Calculated properties

crystal; case; method; shortest distance from the molecule's Cl to the surface's W [Å]; shortest distance from the molecule's Mo to the surface's W [Å]; height of the precursor's Mo above the undisturbed layer's top heavy atom [Å]; net Bader charge of the adsorbed molecule [e]
W(110) (clean surface); "MoCl5 adsorbed on a full inhibitor layer of trimethylamine (bound by NMe3 → C3H8N* + ½ H2; 3.4 per nm²), less one molecule per cell,, simulation cell cross-section 1.48 nm²"; r2SCAN+rVV10; 2.39; 2.59; -0.8; -1.85